Compound  Space group  Case  Method  Result
monoclinic InPS  P2_1/m  -  PET-OMAD-S (machine-learned potential)  Voigt–Reuss–Hill shear modulus 30.78 GPa; Hill-averaged Young's modulus 79.59 GPa; isotropic Poisson ratio (VRH) 0.293; polycrystalline longitudinal sound velocity 4.623 km/s; shear sound speed (polycrystalline) 2.502 km/s; Debye characteristic temperature from elastic data 306.1 K
hexagonal Sr3BSbO3  P6_3/mmc  -  PET-OMat-S (machine-learned potential)  Voigt–Reuss–Hill shear modulus 32.92 GPa; Hill-averaged Young's modulus 81.64 GPa; elastic constant C11 114.3 GPa; elastic constant C12 36.93 GPa; elastic constant C13 26.01 GPa; elastic constant C33 76.26 GPa
tetragonal In2AgCa3  P4/mmm  -  MACE-MPA-0 (machine-learned potential)  Voigt–Reuss–Hill shear modulus 18.36 GPa; Hill-averaged Young's modulus 46.02 GPa; elastic constant C11 49.47 GPa; elastic constant C12 18.13 GPa; elastic constant C13 26.18 GPa; elastic constant C33 39.94 GPa
Pd6SnPb  Fm-3m  -  PET-OMAD-S (machine-learned potential)  Voigt–Reuss–Hill shear modulus 56.58 GPa; Hill-averaged Young's modulus 151.2 GPa; ω_max(Γ) of the simulation cell 193.7 1/cm; mixing energy relative to Pd3Pb and Pd3Sn in the Pm-3m structure 4.570 meV atom⁻¹; isotropic Poisson ratio (VRH) 0.336; polycrystalline longitudinal sound velocity 4.289 km/s
rhombohedral Co4Sb4TeSe3  R3  -  PET-OMat-S (machine-learned potential)  Voigt–Reuss–Hill shear modulus 66.37 GPa; Hill-averaged Young's modulus 164.4 GPa; elastic constant C11 192.7 GPa; elastic constant C12 60.09 GPa; elastic constant C13 64.11 GPa; elastic constant C33 180.5 GPa
tetragonal LiNiYSi2  I-4m2  -  MACE-MPA-0 (machine-learned potential)  Voigt–Reuss–Hill shear modulus 65.58 GPa; Hill-averaged Young's modulus 161.0 GPa; elastic constant C11 166.8 GPa; elastic constant C12 43.79 GPa; elastic constant C13 74.61 GPa; elastic constant C33 173.2 GPa
trigonal PtHfSSe3  P3m1  -  rVV10  Voigt–Reuss–Hill shear modulus 24.09 GPa; Hill-averaged Young's modulus 60.24 GPa; elastic constant C11 129.1 GPa; elastic constant C12 34.30 GPa; elastic constant C13 17.50 GPa
cubic AuCa2Sb  Fm-3m  -  r²SCAN  Voigt–Reuss–Hill shear modulus 28.82 GPa; Hill-averaged Young's modulus 72.31 GPa; elastic constant C11 105.6 GPa; elastic constant C12 20.83 GPa; elastic constant C44 22.17 GPa
tetragonal Ru5CoTa2  I4/mmm  -  SevenNet-0 (machine-learned potential)  Voigt–Reuss–Hill shear modulus 38.96 GPa; Hill-averaged Young's modulus 111.4 GPa; ω_max(Γ) of the simulation cell 234.6 1/cm; mixing energy relative to TaCo3 and TaRu3 in the Pm-3m structure 32.95 meV atom⁻¹; isotropic Poisson ratio (VRH) 0.430; polycrystalline longitudinal sound velocity 4.896 km/s
rhombohedral WAl6O12  R-3  -  GGA-PBEsol  Voigt–Reuss–Hill shear modulus 118.1 GPa; Hill-averaged Young's modulus 302.1 GPa; elastic constant C11 381.1 GPa; elastic constant C12 134.3 GPa; elastic constant C13 165.4 GPa
tetragonal Ga3ZnBa  I-4m2  -  PET-MAD-S 1.6 (machine-learned potential)  Voigt–Reuss–Hill shear modulus 34.20 GPa; Hill-averaged Young's modulus 83.34 GPa; elastic constant C11 92.13 GPa; elastic constant C12 22.81 GPa; elastic constant C13 32.99 GPa; elastic constant C33 82.24 GPa
tetragonal NbNa2RbO4  I-42m  -  r²SCAN  Voigt–Reuss–Hill shear modulus 19.59 GPa; Hill-averaged Young's modulus 50.99 GPa; elastic constant C11 96.55 GPa; elastic constant C12 28.92 GPa; elastic constant C13 27.39 GPa
Na3AuO  Pm-3m  -  LDA  Voigt–Reuss–Hill shear modulus 24.56 GPa; Hill-averaged Young's modulus 61.52 GPa; elastic constant C11 83.49 GPa; elastic constant C12 20.32 GPa; elastic constant C44 20.75 GPa
tetragonal magnesium boron nitride  P4/mmm  at a pressure of 5 GPa  LDA  Voigt–Reuss–Hill shear modulus 48.92 GPa; Hill-averaged Young's modulus 132.3 GPa; elastic constant C11 333.8 GPa; elastic constant C12 47.38 GPa; elastic constant C13 66.51 GPa
cubic InZnAuY  F-43m  -  PET-OMAD-S (machine-learned potential)  Voigt–Reuss–Hill shear modulus 22.54 GPa; Hill-averaged Young's modulus 62.08 GPa; elastic constant C11 100.8 GPa; elastic constant C12 76.00 GPa; elastic constant C44 33.60 GPa; isotropic Poisson ratio (VRH) 0.377
tetragonal AgLaMgSi2  I-4m2  -  MACE-MPA-0 (machine-learned potential)  Voigt–Reuss–Hill shear modulus 49.72 GPa; Hill-averaged Young's modulus 122.9 GPa; elastic constant C11 142.6 GPa; elastic constant C12 42.17 GPa; elastic constant C13 49.26 GPa; elastic constant C33 131.3 GPa
monoclinic Nb2Ta2ZrHf3Ge4  C2  -  SevenNet-l3i5 (machine-learned potential)  Voigt–Reuss–Hill shear modulus 50.50 GPa; Hill-averaged Young's modulus 136.0 GPa; ω_max(Γ) of the simulation cell 243.6 1/cm; mixing energy relative to Zr2TaNbGe2 and Hf2TaNbGe2 in the Immm structure -4.044 meV atom⁻¹; isotropic Poisson ratio (VRH) 0.346; polycrystalline longitudinal sound velocity 4.426 km/s
tetragonal AlGa2In2As5  I-4m2  -  GGA-PBEsol  Voigt–Reuss–Hill shear modulus 34.35 GPa; Hill-averaged Young's modulus 87.36 GPa; elastic constant C11 116.3 GPa; elastic constant C12 26.12 GPa; elastic constant C13 48.33 GPa
tetragonal NbHfCN  I4_1md  -  PET-MAD-S 1.6 (machine-learned potential)  Voigt–Reuss–Hill shear modulus 152.4 GPa; Hill-averaged Young's modulus 374.6 GPa; elastic constant C11 547.3 GPa; elastic constant C12 89.93 GPa; elastic constant C13 76.02 GPa; elastic constant C33 498.9 GPa
tetragonal SnSi5  I-4m2  -  WC  Voigt–Reuss–Hill shear modulus 51.17 GPa; Hill-averaged Young's modulus 126.7 GPa; elastic constant C11 158.2 GPa; elastic constant C12 29.75 GPa; elastic constant C13 54.67 GPa
trigonal InSc2N3  P-3m1  -  GGA-PBEsol  Voigt–Reuss–Hill shear modulus 124.6 GPa; Hill-averaged Young's modulus 310.2 GPa; elastic constant C11 400.5 GPa; elastic constant C12 112.5 GPa; elastic constant C13 102.3 GPa
monoclinic SnSi4Ge2C  Pm  -  PET-MAD-S 1.6 (machine-learned potential)  Voigt–Reuss–Hill shear modulus 51.73 GPa; Hill-averaged Young's modulus 128.4 GPa; ω_max(Γ) of the simulation cell 747.5 1/cm; mixing energy relative to SnSi6C and SnGe6C in the Pm structure -5.719 meV atom⁻¹; isotropic Poisson ratio (VRH) 0.242; polycrystalline longitudinal sound velocity 6.064 km/s
K2SnPbF6  Pm  -  PET-MAD-S 1.6+D3(BJ) (machine-learned potential)  Voigt–Reuss–Hill shear modulus 8.55 GPa; Hill-averaged Young's modulus 22.11 GPa; ω_max(Γ) of the simulation cell 500.7 1/cm; isotropic Poisson ratio (VRH) 0.293; polycrystalline longitudinal sound velocity 2.586 km/s; shear sound speed (polycrystalline) 1.400 km/s
tetragonal Ir2YLaB2N2  P4mm  -  PET-OMat-S (machine-learned potential)  Voigt–Reuss–Hill shear modulus 88.50 GPa; Hill-averaged Young's modulus 230.9 GPa; elastic constant C11 276.0 GPa; elastic constant C12 157.5 GPa; elastic constant C13 139.0 GPa; elastic constant C33 352.9 GPa
monoclinic ZrRb2F4Cl2  C2/m  -  SevenNet-0 (machine-learned potential)  Voigt–Reuss–Hill shear modulus 7.13 GPa; Hill-averaged Young's modulus 18.28 GPa; isotropic Poisson ratio (VRH) 0.283; polycrystalline longitudinal sound velocity 2.714 km/s; shear sound speed (polycrystalline) 1.494 km/s; Debye characteristic temperature from elastic data 172.7 K
orthorhombic TaMg2N3  Cmc2_1  -  PET-OMAD-S (machine-learned potential)  Voigt–Reuss–Hill shear modulus 49.25 GPa; Hill-averaged Young's modulus 130.6 GPa; isotropic Poisson ratio (VRH) 0.325; polycrystalline longitudinal sound velocity 5.774 km/s; shear sound speed (polycrystalline) 2.938 km/s; Debye characteristic temperature from elastic data 415.1 K
tetragonal Al4Ag2MoNb  P-4m2  -  PET-OMat-S (machine-learned potential)  Voigt–Reuss–Hill shear modulus 54.18 GPa; Hill-averaged Young's modulus 142.0 GPa; elastic constant C11 177.3 GPa; elastic constant C12 143.4 GPa; elastic constant C13 78.12 GPa; elastic constant C33 178.8 GPa
orthorhombic Mg5S3SeTe  Imm2  -  PET-MAD-S 1.6 (machine-learned potential)  Voigt–Reuss–Hill shear modulus 19.60 GPa; Hill-averaged Young's modulus 52.07 GPa; isotropic Poisson ratio (VRH) 0.329; polycrystalline longitudinal sound velocity 5.255 km/s; shear sound speed (polycrystalline) 2.655 km/s; Debye characteristic temperature from elastic data 301.7 K
Ba2ScAuO4  P4/mmm  -  MACE-MPA-0 (machine-learned potential)  Voigt–Reuss–Hill shear modulus 32.45 GPa; Hill-averaged Young's modulus 86.44 GPa; elastic constant C11 155.4 GPa; elastic constant C12 48.49 GPa; elastic constant C13 42.23 GPa; elastic constant C33 198.0 GPa
Ti2TaW3  P3m1  -  MACE-MPA-0 (machine-learned potential)  Voigt–Reuss–Hill shear modulus 75.64 GPa; Hill-averaged Young's modulus 203.2 GPa; elastic constant C11 313.4 GPa; elastic constant C12 167.5 GPa; elastic constant C13 170.7 GPa; elastic constant C33 304.4 GPa
tetragonal Au5ZrP  P4/mmm  -  PET-MAD-S 1.6 (machine-learned potential)  Voigt–Reuss–Hill shear modulus 12.50 GPa; Hill-averaged Young's modulus 36.20 GPa; elastic constant C11 124.4 GPa; elastic constant C12 115.7 GPa; elastic constant C13 100.1 GPa; elastic constant C33 161.6 GPa
InGaAlN3  Cm  -  GGA-PBEsol  Voigt–Reuss–Hill shear modulus 88.51 GPa; Hill-averaged Young's modulus 226.8 GPa; isotropic Poisson ratio (VRH) 0.281; empirical-model Hv 13.36 GPa; polycrystalline longitudinal sound velocity 7.125 km/s